Simulation summary

## galena (PbS) in Fm-3m, Co at the Pb position
r²SCAN+rVV10 results
distance from the Co atom to its nearest neighbour, S (charge 0): 2.37 Å
displacement of the Co atom from the lattice site (charge 0): 0.65 Å
distance from the Co atom to its nearest neighbour, S (charge -1): 2.31 Å
displacement of the Co atom from the lattice site (charge -1): 1.23 Å